- tetragonal Mg₂Ir₄InGe₃ (P4̄m2): PET-OMat-S (machine-learned potential) (remark: without LO-TO splitting) top optical phonon 293 cm⁻¹
- triclinic C₁₄H₁₂N₂O₄ (P1̄), under 6 GPa: rVV10 (remark: without LO-TO splitting) top optical phonon 3206 cm⁻¹
- tetragonal TaMoCo₅Rh (P4/mmm): GGA-PBEsol (remark: without LO-TO splitting) top optical phonon 270 cm⁻¹
- Pt5Ni4Cu (P4/mmm): EAM (force field) (remark: without LO-TO splitting) top optical phonon 245 cm⁻¹